When Br4 Cl2 Cs2 Rh1 (space group I4/mmm) is calculated with r2SCAN, the magnetic moment is 0.11 μ_B/atom.
We ran v2-sregTM on Fe4 Pd1 Pt3 (space group Pmmm) and found that its magnetic moment is 1.69 μ_B/atom.
We ran r2SCAN on Au1 In5 Y3 (space group P-62m) and found that its incompressibility is 70 GPa.
When La2RhNiB2N2 (space group P-4m2) is calculated with PBEsol, the C33 is 288.2 GPa, the C44 is 71.15 GPa, the Poisson's ratio (Hill) is 0.308, the polycrystalline P-wave velocity is 6.008 km s⁻¹, the S-wave velocity of the polycrystalline material is 3.163 km s⁻¹ and the Debye temperature from elastic constants is 446.2 K.
When CsGaSe2 (space group Immm) (at 8 GPa) is calculated with HSE06, the calculated direct band gap is 3.115 eV and the median ħω of optical transitions is 7.105 eV.
We ran HSE12s on B2 CoFe (+1.6% [001] uniaxial strain) and found that its near-Fermi-level density of states (DOS, window half-width ≈ 0.2 eV) is 0.116 states/eV per atom, its spin polarization near E_F is 97.39 % and its largest local spin magnetic moment μ_spin is 3.452 Bohr magnetons. As measured, unstrained CoFe (ordered CsCl type, Pm-3m) has an ordered moment of 3.05 μB (for Fe, approximate).
We ran DD-r2SCANH on BaRhO6I (space group P312) (at 15 GPa) and found that its calculated band-gap energy is 4.77 eV.
We ran r2SCAN+rVV10 on I6 Pb5 Se2 (space group C2/m) and found that its crystallographic density D_x is 6.738 g/cm3, its mean nearest-neighbour distance is 3.064 Å, its a-axis length is 14.46 Å, its unit-cell parameter b is 4.471 Å, its lattice constant c is 15.07 Å and its β angle of the conventional unit cell is 98.51 deg.